Simulation summary

Within ωB97M-V//ωB97X-D3(BJ), the reaction PO(OH)<sub>2</sub>(g) + e⁻ → PO(OH)⁺(g) + OH⁻(g) + e⁻ (remark: not checked against measurements) is found to have a 0 K thermochemical threshold energy of 11.52 eV.